Simulation summary

Calculations on Mg₂AuAlTe₄ (space group I-42m) with vdW-DF-cx yield a bulk modulus of 43 GPa. With MACE-MPA-0 (machine-learned potential), we obtain for Mg5Ni6Al (space group Immm) a bulk modulus of 93 GPa.